Relaxed structures from a DFT study of interstitial H in Al7BN8 (Cm)

They can include metastable forms and reference structures, such as a clean host or a free molecule. Learned potentials proposed many of the starting structures, and made any amorphous part.

A periodic cell (Al42B6HN48, charge -1), relaxed in r2SCAN with forces of up to 0.24 eV/Å left:
97
Lattice="9.7657 0 0.0055 4.8829 -9.1373 0.0027 -0.0177 0 -10.5579" pbc="T T T"
Al 4.963 -6.089 -10.552
N 7.947 -9.13 -10.543
Al 9.821 -9.094 -10.524
N 12.853 -6.054 -10.522
N 5.453 -7.636 -9.652
N 5.478 -4.536 -9.669
Al 7.36 -4.54 -9.699
Al 2.466 -1.486 -9.653
N 5.467 -1.516 -9.665
Al 7.348 -1.518 -9.705
N 10.351 -1.485 -9.654
Al 7.333 -7.641 -9.642
N 10.333 -7.556 -9.619
Al 12.215 -7.527 -9.603
Al 2.47 -4.566 -9.644
N 10.357 -4.57 -9.642
Al 4.935 -7.588 -7.867
Al 4.93 -4.567 -7.889
N 7.901 -4.458 -7.885
Al 9.818 -4.537 -7.866
N 7.901 -1.622 -7.873
Al 4.939 -1.495 -7.882
Al 9.817 -1.526 -7.873
N 7.894 -7.732 -7.801
Al 9.809 -7.607 -7.846
N 12.783 -7.46 -7.771
N 3.016 -4.68 -7.806
N 3.022 -1.38 -7.812
B 7.326 -3.069 -7.094
N 5.671 -3.035 -7.074
N 5.69 -9.118 -7.037
B 7.333 -9.117 -7.008
N 10.423 -9.125 -7.002
N 5.526 -6.071 -7.011
Al 7.368 -6.065 -6.992
N 10.57 -6.074 -7.014
B 12.208 -6.08 -6.983
Al 2.481 -3.03 -6.983
N 10.406 -3.031 -6.995
Al 7.382 0.001 -6.988
N 7.828 -3.083 -5.634
N 7.892 -9.104 -5.423
N 12.739 -6.078 -5.391
Al 5.025 -9.127 -5.273
Al 9.782 -9.119 -5.277
Al 4.881 -6.065 -5.283
N 8.006 -6.062 -5.263
Al 9.881 -6.07 -5.258
N 3.165 -3.043 -5.275
Al 5.037 -3.042 -5.285
Al 9.711 -3.011 -5.25
N 8.015 -0.023 -5.232
Al 7.415 -1.631 -4.489
N 5.475 -7.574 -4.37
Al 7.362 -7.563 -4.379
N 10.364 -7.618 -4.354
Al 12.245 -7.639 -4.35
N 5.524 -4.571 -4.367
Al 2.483 -4.513 -4.369
N 10.369 -4.528 -4.368
Al 2.56 -1.532 -4.404
N 5.535 -1.488 -4.36
N 10.494 -1.512 -4.446
Al 7.429 -4.519 -4.343
N 8.323 -2.463 -3.138
Al 9.91 -1.663 -2.696
Al 4.901 -7.643 -2.593
Al 9.777 -7.547 -2.579
Al 4.976 -4.561 -2.593
Al 9.745 -4.509 -2.606
Al 4.986 -1.491 -2.573
N 7.867 -7.558 -2.531
N 12.758 -7.612 -2.508
N 7.854 -4.928 -2.477
N 3.067 -4.41 -2.528
N 3.067 -1.643 -2.537
H 7.66 -0.708 -2.186
Al 7.409 -3.233 -1.784
N 0.567 -0.08 -1.778
N 10.502 -9.035 -1.702
B 7.307 -6.177 -1.744
N 5.66 -6.135 -1.739
N 10.387 -6.033 -1.728
Al 12.228 -6.005 -1.697
B 2.487 -3.064 -1.727
N 10.677 -3.075 -1.723
N 5.578 -3.026 -1.736
Al 2.446 -0.043 -1.725
B 12.114 -8.899 -1.622
N 12.708 -9.04 -0.059
N 7.846 -6.122 -0.11
N 3.01 -3.03 -0.113
Al 14.604 -9.132 -0.021
Al 9.742 -6.068 -0.008
Al 4.896 -3.026 -0.019
N 8.019 -3.025 -0.048
Al 9.906 -3.03 -0.007
